DFT results

r2SCAN on r2SCAN+rVV10 geometries predicts that the reaction Nb-O + HCl → Nb-Cl + H-O of one molecule with one Nb-O bond in Nb₂O₅ glass (at one 1.94 Å bond picked as typical, with the attacked Nb bonded to 7 O, and the leaving O to 2 Nb at an angle of 166° to the bond) (remark: the same calculation in r2SCAN+rVV10 missed its lab check on reaction energies; a learned potential made the glass; other bonds change too; the search is unsure in glasses with a metal; the molecule falls apart with no barrier; the attacked bond doesn't fully break) has a reaction energy ΔE referenced to the isolated molecule and the bare glass, negative if favorable of 0.38 eV.